With PBE+SOC, we obtain for AuAg (P-6m2) (remark: doubtful) a DOS near E<sub>F</sub> (about ±0.2 eV) of 0.311 states/eV per atom.
With DFT-PBEsol, we obtain for a two-dimensional structure of Hf<sub>2</sub>ZrS<sub>6</sub> (strained +1% along both in-plane axes) (remark: doubtful) an effective mass of electrons of 0.46 m₀.
Calculations on LaZnSn (Ima2) (ε_[010] = +0.8%, uniaxial) with DFT-PBEsol yield a longest Zn bond length in the first coordination shell of 2.709 Å.
Calculations on MgO (Fm-3m) (at 5 GPa) with DFT-PBEsol yield a calculated band-gap energy of 4.94 eV. As measured, MgO (Fm-3m) at ambient pressure has a band gap of 7.77 eV.